{"formula": "orthorhombic PbLaO₂Br", "sg": "Cmcm", "xc": "HSE", "calculated E_gap [eV]": 3.8}
{"formula": "CsBaRh4Ge4", "sg": "P4/mmm", "case": "(001) surface", "xc": "r²SCAN", "specific surface energy [J/m^2]": 0.3}
{"formula": "tetragonal RaBaO₂", "sg": "P4/mmm", "xc": "r²SCAN", "cell volume per atom [Å^3/atom]": 22}
{"formula": "(100)-oriented cubic Rh₃TlC surface", "sg": "Pm3̄m", "xc": "r²SCAN", "r2SCAN energy change on adsorption of H₂ without dissociation [eV]": -0.35}
{"formula": "NV (q = −1) in diamond", "xc": "PBE spin-spin tensor", "zero-field splitting parameter D [MHz]": 3033, "ZFS parameter E [MHz]": 0.705}
{"formula": "(001)-oriented monoclinic YGeBr₂Cl₃ surface", "sg": "P2₁/m", "xc": "r2SCAN+D4", "specific surface energy [J/m^2]": 0.1}
{"formula": "tetragonal Nb₂GeSiSb₂", "sg": "P4̄m2", "xc": "r2SCAN+rVV10", "formation energy per atom [eV atom⁻¹]": -0.4}
{"formula": "orthorhombic BeInF₅", "sg": "Pnma", "xc": "r2SCAN+rVV10", "effective hole mass mh* along the direction of largest mass [m0]": 10.64, "separation ΔE between the top valence band and the next lower band at the hole band edge [eV]": 0.04, "smallest splitting between the lowest and next conduction bands near the conduction band minimum [eV]": 1.25, "minimum energy spacing between the highest and second-highest valence bands near the band edge [eV]": 0.00, "splitting between the spin-up and spin-down conduction band minima [eV]": 0.00, "depth of the highest opposite-spin valence state below the valence band maximum [eV]": 0.00}
{"formula": "tetragonal BeGa₂Se₄", "sg": "I4̄", "xc": "r²SCAN", "total magnetic moment per atom [μ_B/atom]": 0.0}
{"formula": "LaAu", "sg": "Cmcm", "case": "(111) surface", "xc": "r²SCAN", "vacuum work function [eV]": 2.9}
{"formula": "triclinic TlAsSe₂", "sg": "P1", "case": "Hᵢ defect", "xc": "the study of a defect in HSE06 (on r2SCAN's structures)", "donor ionisation energy EC − ED calculated with HSE06 [eV]": 0.94, "EA − E_VBM of the defect (HSE06) [eV]": 0.92, "deepest defect transition level measured from the nearer of the VBM and CBM (HSE06) [eV]": 0.92}
{"formula": "orthorhombic Cu₇Sn₂S₈", "sg": "Amm2", "case": "element: Cu, temperature: 600, vacancies: 0", "xc": "PET-MAD, by classical dynamics", "log10 of the Cu tracer diffusivity D* (or its upper limit) from 600 K MD simulations of the pristine crystal with a universal ML force field [cm²/s]": -5.78, "activation energy of copper self-diffusion in the pristine crystal from universal-potential molecular dynamics [eV]": 0.22}
{"formula": "Zr2Ta3Si4", "sg": "P21/c", "xc": "r2SCAN+rVV10", "density [g/cc]": 9.42, "formation energy with respect to competing phases [meV atom⁻¹]": -67, "atomisation energy per atom [eV atom⁻¹]": 7.13, "density of states at the Fermi level [per eV per atom]": 0.29}
{"formula": "tetragonal PbIO₂Cl", "sg": "I4mm", "xc": "rev-vdW-DF2", "cell volume per atom [Å^3/atom]": 20}
{"formula": "orthorhombic RaYPt₂", "sg": "Pmmn", "xc": "r²SCAN", "total magnetic moment per atom [μ_B/atom]": 0.0}
{"formula": "Si–Si(O) dimer bearing H₃C– (left) and –CH₃ (right) groups and subjected to −0.5% strain", "xc": "VASP (PBE, half hole)", "right-atom Si 2p BE shift [eV]": 0.64}